According to r2SCAN+rVV10, C14H12N2O4 in P-1 has a distance to the next valence band of 0.00 eV.